Simulation summary

formula  space group  system  theory  remark  theoretical widest gap in the density of states around E_F [eV]  theoretical energy gap between occupied and unoccupied states [eV]
anti-Ruddlesden–Popper Ca4Bi2O  -  -  r2SCAN  -  1.190  1.190
KAuF4 (potassium tetrafluoroaurate)  I4/mcm  -  HSE06@PBE  -  4.456  4.456
Al3InSb4  P-43m  -  vdW-DF-cx  -  0.877  0.877
Cd2Zn3S3Se2  Cm  P substituting for S (next to 4 Zn), 1 in 9  LDA  -  0.793  0.000
GaAlO3  -  ultrathin sheet  HSE06  -  3.086  3.086
Li4SrSe2I2  P4/mmm  neutral V_Li, simulation box of 36 atoms  PBEsol  -  1.197  0.567
CdZnS2  P3m1  N_S (next to 3 Cd and 1 Zn), x_N = 25%  PBEsol  doubtful: the moment doesn't fit the electron count, so bands are partly filled on this k-mesh  0.365  0.000
PbPTe3  -  As_P in a sheet, 1/6 substitution  HSE06@PBE  -  1.541  1.541